DFT results

Compound & Symmetry & System & Theory & Remark & Surface energy σ [J/m2] \\
\hline
(0 0 1) PbCs4O3 surface & P21, no. 4 & terminated by Cs over 2 Cs & r²SCAN+rVV10 & The ionisation energy lies outside the usual range, so it may be wrong & 0.24 \\
(0 1 0) CuNi2Ti surface & Pmmn, no. 59 & terminated by half a layer of Ni over TiCu & r2SCAN meta-GGA & - & 2.51 \\
(0 1 0) TaBa3As3O surface & Pnma, no. 62 & terminated by Ba over As & r²SCAN+rVV10 & - & 0.66 \\
(2 1 0) rock-salt HgTe surface & Fm-3m, no. 225 & terminated by half a layer of HgTe over HgTe & r²SCAN+rVV10 & - & 0.48 \\
LiYbAs & Pnma & (101) surface, ending in Li over As & r2SCAN meta-GGA & - & 0.88 \\
(1 0 0) Zr8ON2 surface & C2/m, no. 12 & terminated by Zr over Zr3N & r2SCAN meta-GGA & - & 1.88 \\
Ca2Nb2O7 & Cmc21 & (110) surface, ending in CaO over O & r2SCAN meta-GGA & - & 1.08 \\
(0 1 0) Ag2SO3 surface & P21/c, no. 14 & terminated by Ag over Ag and O & r2SCAN meta-GGA & - & 0.54 \\